DFT results

compound	symmetry	case	theory	remark	result
W3VS7Se	P3m1	-	DFT-LDA	doubtful: it includes the strain energy of another functional's geometry	formation energy per atom -0.98 eV atom⁻¹
hafnium germanate	I41/a	+6.75% shear, axes [100] and [001]	mBJ	doubtful	harmonic average of the effective mass of holes over crystal directions 1.566 m_e
HfGeSi2O8	C2/m	-	DFT (PBEsol)	without LO-TO splitting	highest phonon wavenumber at q = 0 (without LO–TO splitting) 862 cm-1
ordered In0.75Ga0.25Se	P3m1	-	PBE+D3(BJ)	-	harmonic average of the effective mass of holes over crystal directions 0.129 m_e
BiMnMoO6	C2	-	DFT (r2SCAN)	-	largest local spin magnetic moment μ_spin 3.770 μ_B
Cs2Ba2Cl5Br	Cmmm	cell parameters taken from Cs2Pb2Cl5Br	AM05	-	calculated bandgap energy 4.71 eV
tungsten trisulphide	Pm-3m	-	DFT (PBE)	-	density of states within about 0.2 eV of the Fermi energy 0.651 states/eV per atom
NbRu3O8	R-3	-	DFT (PBEsol)	-	density of states within about 0.4 eV of the Fermi energy 0.679 states/eV per atom